Calculated properties

formula	case	functional	remark	vertical level above valence band of amorphous HfO2 (charge 0 to -1) [eV]	relaxation energy after the vertical transition (charge 0 to -1) [eV]	mass-weighted displacement ΔQ between the charge states (0/-1) [amu^½ Å]
interstitial H atom in the vicinity of the a-HfO2/a-SiO2 interface	host a-SiO2, depth from interface 2: 2.3 Å, bonded neighbors: 1 O at q = +1, 1 Si at q = -1	DFT-HSE06	one site in one model; a metastable level; includes a wider rearrangement of the stack; the H stays a proton, with its electrons on the stack's own atoms; not converged with the cell's size; this method missed its lab check; includes rebonding	5.11	2.75	15.1